- CaGa2Mg4Sn2Sr in Amm2, orthorhombic: GGA-PBEsol average DOS within approximately ±0.2 eV of the Fermi level 0.289 states/eV per atom
- Cu4Sn in I4/m, +1.6% biaxial strain in the (001) plane, other dimensions held: LDA average DOS within approximately ±0.2 eV of the Fermi level 0.270 states/eV per atom
- Pd5CdAs in P4/mmm, on the lattice of Pd5InAs: rVV10 average DOS within approximately ±0.2 eV of the Fermi level 0.367 states/eV per atom
- SrRhGeSi2 in I4mm: AM05 average DOS within approximately ±0.2 eV of the Fermi level 0.373 states/eV per atom
- AgLiPd2Zr2 in Amm2, orthorhombic: WC average DOS within approximately ±0.2 eV of the Fermi level 0.610 states/eV per atom
- V6GaSb in Pm-3, on the lattice of V6SnSb: SOGGA11 average DOS within approximately ±0.2 eV of the Fermi level 1.716 states/eV per atom
- C2Hf3N2Nb in P4mm, tetragonal: SCAN average DOS within approximately ±0.2 eV of the Fermi level 0.243 states/eV per atom
- HfPt3Zn3Zr2 in Amm2, orthorhombic: BEEF-vdW average DOS within approximately ±0.2 eV of the Fermi level 0.644 states/eV per atom
- As4GaIn3 in P-3m1, trigonal: HSE06 average DOS within approximately ±0.2 eV of the Fermi level 0.304 states/eV per atom
- Hg3MgO4 in P-43m, cubic: GAM average DOS within approximately ±0.2 eV of the Fermi level 0.244 states/eV per atom
- orthorhombic PtSi in Pnma, -2% uniaxial strain along [001]: r2SCAN+SOC average DOS within approximately ±0.2 eV of the Fermi level 0.222 states/eV per atom, E(ε) − E(0) 4.098 meV/atom, axial stress under uniaxial loading (tensile positive) -4.395 GPa
- C38-type AlGeMn, +2% uniaxial strain along [001]: r2SCAN+rVV10 average DOS within approximately ±0.2 eV of the Fermi level 0.314 states/eV per atom, degree of spin polarisation around EF 48.76 %, maximum site-projected spin moment 2.611 μB, E(ε) − E(0) 4.386 meV/atom, axial stress under uniaxial loading (tensile positive) 4.635 GPa [experiment: unstrained AlGeMn (Cu2Sb type, P4/nmm): ordered moment = 1.7 μB (for Mn, M(I) site)]
- GaSrZn3 in I4mm, tetragonal: HSE06 average DOS within approximately ±0.2 eV of the Fermi level 0.371 states/eV per atom
- Pt5Zn in C2/m, monoclinic: HSE06 average DOS within approximately ±0.2 eV of the Fermi level 0.642 states/eV per atom
- AgLaYZn in F-43m, cubic: r²SCAN average DOS within approximately ±0.2 eV of the Fermi level 0.782 states/eV per atom, average electron speed at the Fermi level 3.889 10⁵ m/s
- MnSi2 in Fm-3m: r²SCAN average DOS within approximately ±0.2 eV of the Fermi level 0.449 states/eV per atom, average electron speed at the Fermi level 6.035 10⁵ m/s, degree of spin polarisation around EF -36.18 %, maximum site-projected spin moment 2.094 μB